| formula | symmetry | system | functional | remark | result |
|---|---|---|---|---|---|
| CeSeH | P63/mmc | - | MGGAC | - | near-Fermi-level density of states (DOS, window half-width ≈ 0.2 eV) 1.757 states/eV per atom; spin polarization near the Fermi level 99.96 %; largest local spin magnetic moment μ_spin 0.995 Bohr magnetons |
| Cd2Zn3SSe4 | R3m | -1.5% biaxial strain in the (11-20) plane | HSE06 | - | average volume per atom 24 Å^3/atom |
| orthorhombic ZrGe | #63 | - | OFR2 | - | average volume per atom 18 Å^3/atom |
| monoclinic InAl3P2Sb2 | #8 | +1% isotropic strain within the (001) plane | PBEsol | - | average volume per atom 26 Å^3/atom |
| hexagonal Ti4CdC2P | #187 | - | r2SCAN | - | computed band-gap energy 0.0 eV |
| Cs2SnCl2I2 | I4/mmm | +1.6% biaxial strain in the (100) plane | PBEsol | - | average volume per atom 42 Å^3/atom |
| orthorhombic BaAlGaSe4 | #40 | -3% uniaxial deformation along [001] | PET-OMat-S+D3(BJ) (machine-learned potential) | - | average volume per atom 28 Å^3/atom |
| monoclinic SrBaO4 | #12 | - | r²SCAN+D3(BJ)-ATM | - | conduction-band effective mass 0.58 m_e |
| monoclinic Ge4Sn2S4TeSe | #8 | - | PBEsol | - | S-wave velocity of the polycrystalline material 2.264 km/s; θD from the mean sound velocity 265.7 K |
| rhombohedral BaAu2In | #166 | - | HSE06 | - | lowest ω_opt(Γ) (< 0 if imaginary) 48.26 1/cm |
| Sr2SbI | R-3m | - | PBEsol | - | conduction-band effective mass 0.36 m_e |
| monoclinic AgAlSe2O8 | #12 | - | PBEsol | - | total (electronic + ionic) dielectric constant 10 |
| WHfTaC3 | Imm2 | - | HSEsol | - | average volume per atom 11 Å^3/atom |
| orthorhombic Sc2Nb2SnGe | #74 | - | HSE06 | doubtful: the cell and its end members may not have kept one structure | ScNbGe–ScNbSn mixing energy (P4/nmm endmembers as reference) 23.44 meV per atom |
| cubic TiNbVW | #216 | -1.5% isotropic strain within the (001) plane | r2SCAN | - | lowest ω_opt(Γ) (< 0 if imaginary) 157.9 1/cm |
| orthorhombic Co2RhAl3 | #65 | - | PET-OMat-S (machine-learned potential) | - | lowest ω_opt(Γ) (< 0 if imaginary) 140.8 1/cm |